* Si (silicon), substitutional copper dopant: DD-RSH-CAM (remark: less sure for a partly filled d or f shell; this method missed its lab check) transition level above valence band (+1/0) 0.27 eV, transition level below conduction band (+1/0) 0.81 eV, transition level above valence band (0/-1) 0.57 eV, transition level below conduction band (0/-1) 0.51 eV [lab value: Si (Fd-3m): defect level above the valence band 0.24 eV (for Cu, donor, deep), defect level below the conduction band 0.88 eV (for Cu, 300 K, donor), defect level above the valence band 0.24 eV (for Cu, acceptor), defect level above the valence band 0.24 eV (for Cu, acceptor, atomic configuration uncertain, Hall effect or DLTS)]
* quartz (silica) (space group P3221, trigonal), iridium interstitial, net spin 0 μB at charge -1 and 1 μB at charge -2, in a metastable form at charge -2: DD-r2SCAN transition level above valence band (-1/-2) 9.60 eV, transition level below conduction band (-1/-2) 0.98 eV
* monoclinic gallium(III) oxide, arsenic substituting for oxygen, on the O site with 3 Ga neighbours at a mean 1.87 Å, net spin 1 μB at charge +2 and 0 μB at charge +1, in a metastable form at charge +2: r2SCAN (remark: one charge is never the lowest (negative U); this method missed its lab check) transition level above valence band (+2/+1) 0.49 eV, transition level below conduction band (+2/+1) 2.53 eV
* monoclinic hafnia, phosphorus substituting for oxygen, on the O site with 3 Hf neighbours at a mean 2.08 Å, net spin 1 μB at charge 0 and 0 μB at charge -1: r2SCAN (remark: one charge is never the lowest (negative U); this method missed its lab check) transition level above valence band (0/-1) 2.55 eV, transition level below conduction band (0/-1) 2.04 eV
* Ta3N5 (space group Cmcm), Ti on Ta's site, on the 4c site with 6 N neighbours at a mean 2.08 Å: HSE06 (remark: less sure for a partly filled d or f shell; this method missed its lab check) transition level above valence band (+3/-1) 0.99 eV, transition level below conduction band (+3/-1) 1.28 eV
* InGaZnO4 (IGZO) (space group P2/m, monoclinic), osmium substituting for gallium, with its cations ordered, net spin 2 μB at charge +3 and 1 μB at charge +2: HSE06 transition level above valence band (+3/+2) 1.07 eV, transition level below conduction band (+3/+2) 1.95 eV
* rutile tin dioxide (space group P42/mnm, tetragonal), silicon interstitial: r2SCAN with HSE06 band edges (remark: a lower state may be missing; an unsure finite-size correction; the host's gap may be too narrow; the carriers probably lie mostly on the host's atoms) transition level above valence band (+4/+3) 2.63 eV, transition level below conduction band (+4/+3) 0.22 eV, transition level above valence band (+3/+1) 2.78 eV, transition level below conduction band (+3/+1) 0.07 eV
* 2H-MoSe2 (space group P63/mmc), Re on Mo's site: HSE06 (remark: spin-orbit coupling matters here, and is left out; less sure for a partly filled d or f shell) transition level above valence band (+1/0) 0.94 eV, transition level below conduction band (+1/0) 0.47 eV
* beta-silicon carbide, chromium substituting for silicon, in its lowest form at each charge: DD-r2SCAN (remark: not checked against measurements) transition level above valence band (+1/0) 0.23 eV, pressure coefficient of the transition level's height above the valence band (+1/0) 12 meV/GPa, pressure coefficient of the transition level's depth below the conduction band (+1/0) -14 meV/GPa [lab value: SiC (4H, P63mc): defect level below the conduction band 0.15 eV (for Cr, donor)]
* Ge_Sn point defect in suspended monolayer SnO: rev-vdW-DF2 (remark: such values missed their lab check) transition level above valence band (0/-1) 3.13 eV, transition level below conduction band (0/-1) -0.08 eV, transition level relative to the vacuum level (0/-1) -2.46 eV
* interstitial O in amorphous In-Ga-O with an In/Ga atomic ratio of 1/5, at a site where it rests at charge 0 as a peroxide ion, with O bonded to Ga at 1.89 Å, In at 2.19 Å, and O bonded to Ga at 1.92 Å, Ga at 1.99 Å: HSE06 (remark: a learned potential made the glass; not checked against measurements, and a related check on crystals missed; one site in one model) transition level above valence band (0/-2) 1.67 eV
* cuprite (copper(I) oxide), gallium substituting for copper: HSE06 (remark: spin-orbit coupling matters here, and is left out) transition level above valence band (+1/0) 0.76 eV, transition level below conduction band (+1/0) 1.27 eV
* alpha-aluminum oxide (space group R-3c, rhombohedral), selenium substituting for oxygen: DD-RSH-CAM (remark: an unsure finite-size correction; the carriers may be the host's own; a charge may not be stable; the host's gap may be too wide) transition level above valence band (+6/+5) 1.43 eV, transition level below conduction band (+6/+5) 8.55 eV
* AlN (aluminum nitride), oxygen substituting for nitrogen adjacent to gallium substituting for aluminum, in its lowest form at each charge: r2SCAN (remark: not checked against measurements) transition level above valence band (+1/-1) 3.98 eV, pressure coefficient of the transition level's height above the valence band (+1/-1) 16 meV/GPa, pressure coefficient of the transition level's depth below the conduction band (+1/-1) 26 meV/GPa
* chlorine adatom on free-standing single-layer 1T-ZrS2: r2SCAN+rVV10 (remark: such values missed their lab check) transition level above valence band (+1/-1) 0.60 eV, transition level below conduction band (+1/-1) 0.94 eV, transition level relative to the vacuum level (+1/-1) -6.20 eV
* tetragonal PTO, arsenic substituting for titanium: HSE06 (remark: the host's gap is unsure; this method missed its lab check) transition level above valence band (+1/-1) 1.86 eV, transition level below conduction band (+1/-1) 1.29 eV
* one excess Co atom in hydrogenated a-SiCN at 39 at.% H, mean over cells' lowest sites: PBEsol on r2SCAN geometries (remark: not checked against measurements; the glass is a bond-switching model; this method may prefer other sites) transition level above valence band (+1/0) 1.35 eV, transition level above valence band (0/-1) 1.84 eV
* Ge (germanium), substitutional iridium dopant, net spin 0 μB at charge +1 and 1 μB at charge 0: r2SCAN (remark: this method missed its lab check) transition level above valence band (+1/0) 0.14 eV, transition level below conduction band (+1/0) 0.31 eV
* GaP (gallium phosphide), fluorine interstitial: HSE06 (remark: a lower state may be missing; this method missed its lab check) transition level above valence band (+1/-1) 0.58 eV, transition level below conduction band (+1/-1) 1.68 eV
* substrate-free 1L h-BN with one adsorbed B atom: HSE06 (remark: such values missed their lab check) transition level above valence band (+1/0) 1.98 eV, transition level relative to the vacuum level (+1/0) -4.59 eV, transition level above valence band (0/-1) 4.36 eV, transition level relative to the vacuum level (0/-1) -2.21 eV
* Si2ON2 (disilicon dinitride oxide) (space group Cmc21, orthorhombic), cobalt interstitial: HSE06 (remark: a lower state may be missing; less sure for a partly filled d or f shell; the host's gap may be too narrow; this method missed its lab check) transition level above valence band (+2/+1) 1.89 eV, transition level below conduction band (+2/+1) 4.70 eV, transition level above valence band (+1/-1) 4.65 eV, transition level below conduction band (+1/-1) 1.95 eV, transition level above valence band (-1/-2) 5.49 eV, transition level below conduction band (-1/-2) 1.10 eV
* rhombohedral yttrium oxyfluoride, tantalum substituting for yttrium: DD-RSH-CAM (remark: spin-orbit coupling matters here, and is left out; less sure for a partly filled d or f shell; the carriers may be the host's own; a charge may not be stable; the host's gap may be too wide) transition level above valence band (0/-2) 7.31 eV, transition level below conduction band (0/-2) 1.21 eV, transition level above valence band (-2/-3) 7.71 eV, transition level below conduction band (-2/-3) 0.81 eV
* As2Se3 (arsenic selenide) (space group C2/m, monoclinic), bromine substituting for selenium, on the 4i site with 3 As neighbours at a mean 2.62 Å: r2SCAN+rVV10 with HSE06 band edges (remark: this method missed its lab check) transition level above valence band (+1/-1) 0.82 eV, transition level below conduction band (+1/-1) 0.24 eV
* ZrSiO4 (space group I41/amd), P on Zr's site: r2SCAN with HSE06 band edges (remark: the host's gap may be too narrow; this method missed its lab check) transition level above valence band (+1/-1) 2.70 eV, transition level below conduction band (+1/-1) 3.75 eV
* c-boron phosphide, fluorine substituting for phosphorus: HSE06 transition level above valence band (+1/0) 0.80 eV, transition level below conduction band (+1/0) 1.16 eV, transition level above valence band (0/-1) 1.77 eV, transition level below conduction band (0/-1) 0.20 eV
* α-aluminium fluoride (space group R-3c, rhombohedral), ruthenium interstitial: DD-RSH-CAM (remark: a lower state may be missing; less sure for a partly filled d or f shell; the host's gap may be too wide; this method missed its lab check) transition level above valence band (-2/-4) 14.41 eV, transition level below conduction band (-2/-4) 1.10 eV
* free-standing phosphorene monolayer with Si at one P site: r2SCAN+rVV10 + SOC (remark: such values missed their lab check) transition level above valence band (0/-1) 0.77 eV, transition level below conduction band (0/-1) 0.26 eV, transition level relative to the vacuum level (0/-1) -4.42 eV
* interstitial Ti inside the layer in free-standing monolayer 2H-MoS2: r2SCAN+rVV10 (remark: the same atoms are lower as another defect; such values missed their lab check) transition level above valence band (+1/0) 0.34 eV, transition level below conduction band (+1/0) 1.42 eV, transition level relative to the vacuum level (+1/0) -5.82 eV, transition level above valence band (0/-1) 1.44 eV, transition level below conduction band (0/-1) 0.33 eV, transition level relative to the vacuum level (0/-1) -4.72 eV
* GaAs (gallium arsenide), sulfur substituting for arsenic: DD-RSH-CAM + a hydrogenic model with r2SCAN's band mass (remark: spin-orbit coupling matters here, and is left out; this method missed its lab check) transition level above valence band (+1/0) 1.57 eV, transition level below conduction band (+1/0) 0.00 eV [lab value: GaAs (F-43m): defect level below the conduction band 6 meV (for S, donor), defect level below the conduction band 5.87 meV (for S, donor, As site)]
* ordered Hf0.5Zr0.5O2 (space group Pc, monoclinic), germanium substituting for hafnium, an ordered alloy, in its lowest form at each charge: HSE06 (remark: not checked against measurements) transition level above valence band (+1/0) 0.67 eV, pressure coefficient of the transition level's height above the valence band (+1/0) -8 meV/GPa, pressure coefficient of the transition level's depth below the conduction band (+1/0) 19 meV/GPa
* an extra La atom in amorphous SiO2 with one OH group to six Si, mean over cells' lowest sites: r2SCAN (remark: not checked against measurements; the glass is a bond-switching model) transition level above valence band (+3/+1) 1.58 eV, transition level above valence band (+1/0) 5.71 eV
* α-germanium telluride (space group R3m, rhombohedral), magnesium interstitial: DD-RSH-CAM + a hydrogenic model with r2SCAN's band mass (remark: a lower state may be missing; spin-orbit coupling matters here, and is left out; this method missed its lab check) transition level above valence band (+2/+1) 0.55 eV, transition level below conduction band (+2/+1) 0.00 eV, transition level above valence band (+1/0) 0.55 eV, transition level below conduction band (+1/0) 0.00 eV